Simulation summary

- Sc6Co2Ru (space group Immm): DFT (r2SCAN) states at the Fermi level 0.57 per eV per atom
- Rb2TlInBr4 (space group P2/m): r2SCAN+rVV10 electron effective mass 0.46 m_e
- Cd2Co3O8 (space group P-1): r2SCAN+U other spins edge below the valence band top 0.08 eV, other spins edge above the conduction band bottom 0.02 eV
- MgRh3B2 (space group P6/mmm): DFT (r2SCAN) resistivity times mean free path along worst axis 21.2 ×10⁻¹⁶ Ω m²